Q: What does r2SCAN shifted to the HSE06 gap give for orthorhombic RbNbTeO₆ (#74)?
A: The E_onset (direct absorption, α = 1/μm) is 4.54 eV, the calculated onset energy in excess of the band gap Eg is 0.46 eV, the E_onset (direct absorption, α = 10/μm) is 4.90 eV, the absorption coefficient at 589 nm from direct transitions is 0.00 per μm and the ideal solar conversion efficiency of a 0.5 micron thick PV cell without phonon-assisted absorption is 0.0 %.

Q: What does r²SCAN give for CaPt2B2C (I4/mmm)?
A: The average volume per atom is 12.9 Å^3/atom.

Task: estimate the r2SCAN+U result for ScCrO3 (Pnma).
Answer: n-type DOS effective mass 2.9 m₀, effective density of states in the conduction band at 300 K 1.2e+20 cm⁻³, spacing of the two lowest conduction bands in the spin channel of the CBM 0.11 eV, effective mass of holes 5.2 m₀, hole density-of-states effective mass 8.6 m₀ and Nv at 300 K 6.4e+20 cm⁻³

Q: What does r²SCAN give for tetragonal Hf₄GaSi (#124)?
A: The Si 3p orbital occupancy per atom is 3.0 and the occupied Si 3p band center relative to the Fermi level is -3.18 eV.